First-principles data

Compound  Case  Theory  Remark  Result
single CuInP₂S₆-type layer of CuInP₂S₆  P_up state at a biaxial strain of -1%, relaxed from a polar geometry  PBEsol  not checked against measurements  valence band maximum relative to the vacuum above -5.744 eV; conduction band minimum relative to the vacuum above -3.969 eV
a 4-layer stack of BN in Ab Bc Ab Ba stacking  sites lettered from the bottom, anions in capitals  rev-vdW-DF2 with spin-orbit coupling  not checked against measurements  valence band maximum relative to the vacuum above (at 0.95 of the way from Γ to K) -6.040 eV; share of the valence band maximum on layer 1 from the bottom 0.00 %; share of the valence band maximum on layer 2 from the bottom 0.00 %; share of the valence band maximum on layer 3 from the bottom 36 %; share of the valence band maximum on layer 4 from the bottom 63 %; conduction band minimum relative to the vacuum above (at M) -1.739 eV
a parallel bilayer of HfS2 on H-MoTe2 in AbA CaB stacking  sites lettered from the bottom, anions in capitals, strained to a common lattice  HSE06 on r2SCAN+rVV10 geometries  not checked against measurements  valence band maximum relative to the vacuum above (at K) -5.201 eV; share of the valence band maximum on layer 1 from the bottom 100 %; share of the valence band maximum on layer 2 from the bottom 0.00 %; conduction band minimum relative to the vacuum above (at M) -5.008 eV; share of the conduction band minimum on layer 1 from the bottom 0.00 %; share of the conduction band minimum on layer 2 from the bottom 100 %
bilayer of WSSe (S-W-Se from the bottom) on WSSe (Se-W-S from the bottom) in AbA BaB stacking  atomic planes listed from the bottom, A/B/C for anions and a/b/c for cations  HSE06 on r2SCAN+rVV10 geometries  not checked against measurements  valence band maximum relative to the vacuum above (at Γ) -4.972 eV; share of the valence band maximum on layer 1 from the bottom 50 %; share of the valence band maximum on layer 2 from the bottom 50 %; conduction band minimum relative to the vacuum above (at K) -3.263 eV; share of the conduction band minimum on layer 1 from the bottom 50 %; share of the conduction band minimum on layer 2 from the bottom 50 %
5-layer stack of WS2 in AbA BcB CaC AbA CaC stacking  atomic planes listed from the bottom, A/B/C for anions and a/b/c for cations  r2SCAN+rVV10  not checked against measurements  valence band maximum relative to the vacuum above (at Γ) -5.314 eV; share of the valence band maximum on layer 1 from the bottom 2 %; share of the valence band maximum on layer 2 from the bottom 13 %; share of the valence band maximum on layer 3 from the bottom 36 %; share of the valence band maximum on layer 4 from the bottom 40 %; share of the valence band maximum on layer 5 from the bottom 10 %
α-In₂Se₃-like monolayer Ga₂Se₃  relaxed from a polar start, fourfold metal below and sixfold above  r2SCAN+rVV10  not checked against measurements  valence band maximum relative to the vacuum above (at 0.32 of the way from Γ to M) -6.367 eV; conduction band minimum relative to the vacuum above (at Γ) -4.901 eV
van der Waals stack of two oppositely oriented PtSe₂ monolayers in the AbC AcB arrangement  -4% in-plane biaxial strain, sites labeled bottom to top, uppercase for anions and lowercase for cations  rev-vdW-DF2 with spin-orbit coupling  not checked against measurements  valence band maximum relative to the vacuum above (at 0.23 of the way from Γ to K) -5.145 eV; share of the valence band maximum on layer 1 from the bottom 58 %; share of the valence band maximum on layer 2 from the bottom 42 %; conduction band minimum relative to the vacuum above (at 0.73 of the way from Γ to K) -4.704 eV; share of the conduction band minimum on layer 1 from the bottom 36 %; share of the conduction band minimum on layer 2 from the bottom 64 %
PtS₂ monolayer on a polar CuInP₂S₆ monolayer  √3×√3 supercell stacked on 1×1 with a 30° rotation, lattice mismatch taken up by the polar layer, whose dipole points away from the PtS₂ on its side without Cu  HSE06 on r2SCAN+rVV10 geometries  not checked against measurements  valence band maximum relative to the vacuum above (at 0.67 of the way from Γ to M in the supercell's folded zone) -6.943 eV; share of the valence band maximum on layer 1 from the bottom 16 %; share of the valence band maximum on layer 2 from the bottom 84 %; conduction band minimum relative to the vacuum above (at Γ in the supercell's folded zone) -4.361 eV; share of the conduction band minimum on layer 1 from the bottom 99 %; share of the conduction band minimum on layer 2 from the bottom 1 %
PtSe₂ monolayer on a polar CuInP₂Se₆ monolayer  √3×√3 supercell stacked on 1×1 with a 30° rotation, lattice mismatch taken up by the polar layer, whose dipole points away from the PtSe₂ on its side without Cu  HSE06 on r2SCAN+rVV10 geometries  not checked against measurements  valence band maximum relative to the vacuum above (at Γ in the supercell's folded zone) -6.113 eV; share of the valence band maximum on layer 1 from the bottom 0.00 %; share of the valence band maximum on layer 2 from the bottom 100 %; conduction band minimum relative to the vacuum above (at Γ in the supercell's folded zone) -4.421 eV; share of the conduction band minimum on layer 1 from the bottom 98 %; share of the conduction band minimum on layer 2 from the bottom 2 %
monolayer WS2 on a polar monolayer of CuInP2Se6  2×2 on 1×1 cells, the polar layer strained to fit, the polar layer's dipole towards WS2, which lies on its side with the Cu  rev-vdW-DF2 with spin-orbit coupling  not checked against measurements  valence band maximum relative to the vacuum above (at Γ in the supercell's folded zone) -5.459 eV; share of the valence band maximum on layer 1 from the bottom 100 %; share of the valence band maximum on layer 2 from the bottom 0.00 %; conduction band minimum relative to the vacuum above (at Γ in the supercell's folded zone) -4.461 eV; share of the conduction band minimum on layer 1 from the bottom 96 %; share of the conduction band minimum on layer 2 from the bottom 4 %
a 4-layer stack of WSe2 in AbA BaB AbA BaB stacking  sites lettered from the bottom, anions in capitals  LDA  not checked against measurements  valence band maximum relative to the vacuum above -5.087 eV; conduction band minimum relative to the vacuum above -4.106 eV
3-layer stack of GaSe in AbbA CaaC AbbA stacking  atomic planes listed from the bottom, A/B/C for anions and a/b/c for cations  rev-vdW-DF2 with spin-orbit coupling  not checked against measurements  valence band maximum relative to the vacuum above (at 0.11 of the way from Γ to K) -5.500 eV; share of the valence band maximum on layer 1 from the bottom 26 %; share of the valence band maximum on layer 2 from the bottom 48 %; share of the valence band maximum on layer 3 from the bottom 26 %; conduction band minimum relative to the vacuum above (at Γ) -4.366 eV; share of the conduction band minimum on layer 1 from the bottom 31 %